DFT results

## Ru(0001)-(2×2)-O (0.25 ML, hcp sites), reaction Ru(tmm)(CO)3 → C7H5O3Ru* + H* (by C-H scission, on the surface's metal atoms; Ru(tmm)(CO)3 = tricarbonyl(trimethylenemethane)ruthenium), supercell area of 1.01 nm²
rev-vdW-DF2//r2SCAN+rVV10 results
remark: r2SCAN+rVV10 missed its lab check on barriers
activation energy from the adsorbed state: 1.15 eV
transition-state energy referenced to the reactants at infinite separation: -1.64 eV

## clean (110) surface of molybdenum, reaction BuSH → C4H9S* + H* (by C-H scission; BuSH = butanethiol), supercell area of 1.12 nm²
RPBE//r2SCAN+rVV10 results
remark: r2SCAN+rVV10 missed its lab check on barriers
activation energy from the adsorbed state: 0.89 eV
transition-state energy referenced to the reactants at infinite separation: 0.15 eV

## OH- and NH-terminated β-Si<sub>3</sub>N<sub>4</sub>(0001) (6.0 OH/nm², 6.0 NH/nm²), reaction N-H* + hexyne → N-(hexyne·H)* (hexyne = 3-hexyne), supercell area of 1.50 nm²
ωB97M-V//r2SCAN+rVV10 results
remark: r2SCAN+rVV10 missed its lab check on barriers; a higher saddle may lie on the way; an unconfirmed saddle; the slab has a lower form
activation energy from the adsorbed state: 4.09 eV
transition-state energy referenced to the reactants at infinite separation: 3.40 eV

## otherwise clean silicon (001)-2×1 surface with one arsenic atom just beneath the site, reaction Cl* + H* → HCl(g) (recombinative desorption) at the two atoms of one dimer (Si-Cl and Si-H), surface supercell of 2.36 nm²
r2SCAN+rVV10 results
remark: this method missed its lab check on barriers; a lower path may exist; no saddle was found
activation energy: 2.98 eV

## hydroxylated m-HfO<sub>2</sub>(-111), OH_t = 2.3 nm⁻² and OH_br = 2.3 nm⁻² (t = terminal, br = bridging), reaction O-H* + Hf(NMe2)4 → O-Hf(NMe2)3* + HNMe2 (first ligand exchange), surface supercell of 1.31 nm²
rev-vdW-DF2//r2SCAN+rVV10 results
remark: r2SCAN+rVV10 missed its lab check on barriers
activation barrier relative to the adsorbed state: 0.03 eV
apparent barrier referenced to separated reactants: -2.37 eV
barrier for the back reaction of the adsorbed products: 0.34 eV

## (2×1) Si(100) with Cl on every dimer atom, one each, etch step (*Si)2GeCl2 → the surface without it + GeCl2(g) (GeCl2 leaving; once the site has reacted with 1 Cl2; Ge in place of the reacting Si atom), cell area 1.18 nm²
RPBE//r2SCAN+rVV10 results
remark: r2SCAN+rVV10 missed its lab check on barriers; includes the strain of a crowded layer
activation energy: 0.71 eV
E<sub>TS</sub> − E<sub>products</sub>(ads): 1.14 eV

## hydroxylated α-Al2O3(0001), with 15.3 bridging OH per nm², reaction O-H* + HfCl4 → O-HfCl3* + HCl (first ligand exchange), 1.37 nm² cell
RPBE//r2SCAN+rVV10 results
remark: r2SCAN+rVV10 missed its lab check on barriers
activation barrier relative to the adsorbed state: 0.95 eV
apparent barrier referenced to separated reactants: 0.35 eV

## H-terminated AlN(0001) apart from the reaction site, reaction GaH(g) + NH2* → NH(GaH2)* (insertion in a surface bond) at a surface Al atom, 75% H coverage of the top-layer atoms, H bonded to a neighbouring Al, lateral cell area 1.00 nm²
ωB97M-V//r2SCAN+rVV10 results
remark: not checked against measurements; a lower path may exist; the surface rearranged as it relaxed
activation barrier relative to the adsorbed state: 3.23 eV
apparent barrier referenced to separated reactants: 0.75 eV
barrier for the reverse reaction: 2.67 eV